- trirutile Ta$_2$VO$_6$, sulfur on the oxygen site (S$_{\mathrm{O}}$) (site 2 of 2), 1 in 24: OFR2 (remark: not the ground state) calculated occupied-unoccupied gap 0.190 eV
- Al2 Mg1 Pt4 Y1 in R-3m, rhombohedral: r2SCAN+D3(BJ)-ATM average DOS within approximately ±0.2 eV of the Fermi level 0.400 states/eV per atom
- TaCo2 in Fd-3m, Cr substituting for Co, 1 in 16: optB88-vdW (remark: doubtful: it includes the strain energy of another functional's geometry) substitution energy E$_{sub}$ 0.2 eV
- Fe7 Ir1 in I4/mmm, tetragonal, (100) face, 6.0 Å film: GGA-PBEsol net magnetization 2.3 μ_B/atom
- cubic BaMoO$_3$, silicon on the molybdenum site (Si$_{\mathrm{Mo}}$), 1 in 8: r2SCAN+D3(BJ) (remark: doubtful) substitution energy E$_{sub}$ -0.7 eV
- monoclinic LiBaPO$_4$, silicon on the phosphorus site (Si$_{\mathrm{P}}$), 1 in 6: GGA-PBEsol net spin magnetisation per cell 1 μB, maximum spin magnetic moment on a single atom 0.213 μB
- Ni2 Sb1 Sn1 in Pbcm, orthorhombic: PBEsol+DMFT maximum long-time d-shell magnetic moment in the paramagnetic phase 0.057 μB, instantaneous d-shell moment (maximum over sites) 0.965 μB, QP mass enhancement 1.219
- La6Ru2Zn in C2/m: r²SCAN volume 28 A^3/atom
- Ga2 Hg1 Se2 in C2/m, monoclinic: GGA-PBEsol volume 26 A^3/atom
- NbNiAl2 in I-4m2, (100) surface, 7.5 Å film: GGA-PBEsol surface energy per unit area 2.0 J/m²
- c-Zr3N4 in I-43d, Pt substituting for Zr, 1 in 12: r2SCAN+SOC calculated largest energy gap near the Fermi level 0.675 eV, calculated occupied-unoccupied gap 0.675 eV [observed: undoped Zr3N4 (cubic Th3P4 type, I-43d): band gap 1.6 eV (direct; spectroscopy combined with theory, soft X-ray spectroscopy)]
- Sc3InC in R-3m: r2SCAN-L (remark: doubtful: the average over energy may be far from the value at the Fermi level itself, and can even change the other way) average DOS within approximately ±0.4 eV of the Fermi level 0.251 states/eV per atom
- C1 Se1 Ti1 Zr1 in P6$_3$mc, hexagonal, neutral vacant carbon site (Va$_{\mathrm{C}}$), 32-atom cell: GGA-PBEsol average DOS within approximately ±0.4 eV of the Fermi level 0.410 states/eV per atom
- Mg3Hf2TiN6, (100) film, about 13 Å thick (on the ordered crystal's own axes): HISS calculated smallest valence-to-conduction band gap at the same k-point 2.532 eV
- Ca8 Cd1 In1 Zn6 in Cmmm, orthorhombic: PET-MAD-S 1.6 (machine-learned potential) Hill-averaged shear modulus G$_H$ 23.49 GPa, Hill Young's modulus E$_H$ 57.87 GPa, highest Γ-point phonon frequency of the simulation cell 205.6 cm^-1, ν (Hill average) 0.232, polycrystalline P-wave velocity 4.186 km s⁻¹, aggregate shear-wave velocity V$_S$ 2.474 km s⁻¹
- Ag1 Bi1 Pd6 in P4/mmm, tetragonal, neutral vacant bismuth site (Va$_{\mathrm{Bi}}$), 32-atom cell, from the pure elements: GGA-PBEsol formation energy E$_f$ 3.2 eV